DFT results

indium phosphide (InP), interstitial Ti diffusion, +4 charge state by RPA+ on HSE06's orbitals => migration barrier (in all three dimensions) 2.22 eV
C54 titanium disilicide, interstitial Si diffusion, path: the easiest by r2SCAN on a learned potential's paths => migration barrier 0.06 eV
cadmium telluride (CdTe), interstitial Fe diffusion, +1 charge state, unpaired electrons: 3 by DFT (r2SCAN) (remark: The search reached its limit of time before it had tried every likely hop, so a lower path is likelier than usual) => migration barrier (in all three dimensions) 0.30 eV
rutile tin dioxide, interstitial Na diffusion, +1 charge state by DFT (r2SCAN) => migration barrier (along [0 0 1]) 0.26 eV, upper bound on the migration barrier (in all three dimensions) 2.71 eV
aluminum nitride (AlN), interstitial Ge diffusion, neutral by RPA+ on r2SCAN's orbitals (remark: this method missed its lab check) => migration barrier (within the (0 0 1) plane) 1.14 eV
3C-silicon carbide, interstitial Pt diffusion, neutral by DFT (r2SCAN) => migration barrier (in all three dimensions) 2.22 eV
magnesium oxide (MgO), v_O-mediated F_O diffusion, +3 charge state by RPA+ on r2SCAN's orbitals (remark: The guest and the vacancy have formal charges of one sign, so they may repel, and be kept together only by the definition; this method missed its lab check) => migration barrier (in all three dimensions) 1.56 eV
bulk 2H-molybdenum disulfide, v_S-mediated O_S diffusion, neutral by DFT (r2SCAN) (remark: At the highest saddle the closed shell isn't the lowest electronic state; If the spin changes on the way, to 2 unpaired electrons, the barrier in r2SCAN could be as low as 2.74 eV; If the spin changes on the way, to 2 unpaired electrons, the barrier in HSE06 could be as low as 2.54 eV; this method missed its lab check) => migration barrier (within the (0 0 1) plane) 2.96 eV
Ga2O3 [C2/m], Ca migration by the vacancy mechanism, β-phase, on Ga's site, paired with a vacancy of Ga, charge -4 by DFT (r2SCAN) (remark: The guest and the vacancy have formal charges of one sign, so they may repel, and be kept together only by the definition; In r2SCAN a form with the empty site further from the guest, or the host further rearranged, lies up to 0.5 eV below the lowest compact form; The r2SCAN search in 90 sites also met a path whose top is at only about 1.8 eV) => migration barrier (along [0 1 0]) 2.16 eV, top of the highest hop in which the guest moves 1.54 eV, upper bound on the migration barrier (within the (2 0 -1) plane) 2.55 eV, upper bound on the migration barrier (in all three dimensions) 2.98 eV
SrTiO3 [I4/mcm], Mo migration by the interstitial mechanism, tetragonal, charge +6 by DFT (r2SCAN) (remark: In r2SCAN a form with the displaced host atom further from the guest, or the host further rearranged, lies up to 0.1 eV below the lowest compact form) => migration barrier (in all three dimensions) 3.28 eV
zinc-blende boron nitride, interstitial K diffusion, +1 charge state by RPA+ on r2SCAN's orbitals (remark: The program warned of close_contact; this method missed its lab check) => migration barrier (in all three dimensions) 1.52 eV
bixbyite indium oxide, interstitial Fe diffusion, +3 charge state, unpaired electrons: 5 by RPA+ on HSE06's orbitals (remark: this method missed its lab check) => migration barrier (in all three dimensions) 1.21 eV